Computed values

PET-OMat-S (machine-learned potential) gives monoclinic K3Na3BiSb (space group Cm, No. 8) a shear modulus (Hill average) of 6.59 GPa, a Young's modulus (Hill average) of 16.92 GPa, a highest zone-centre vibration of the computed cell of 164.0 cm⁻¹, an energy of mixing from K3Na3Bi2 and K3Na3Sb2 in the P3m1 structure of 0.881 meV/atom, a Poisson's ratio (Hill average) of 0.285 and a longitudinal speed of sound in a polycrystal of 2.772 km/s.

DFT-PBEsol predicts that triclinic ordered GaTe0.5S2.5 (space group P1, No. 1) has a shear modulus (Hill average) of 9.38 GPa, a Young's modulus (Hill average) of 24.39 GPa, a highest zone-centre vibration of the computed cell of 385.4 cm⁻¹, a Poisson's ratio (Hill average) of 0.300 and a longitudinal speed of sound in a polycrystal of 3.065 km/s.